TiO2-II in No. 60, (010)-oriented surface, film 5.5 angstroms in thickness by DFT-PBEsol -> E_vac − E_CBM 4.65 eV; vs experimental value: TiO2 (phase not stated): electron affinity 4.2 eV (approximate, solar cell photoanode)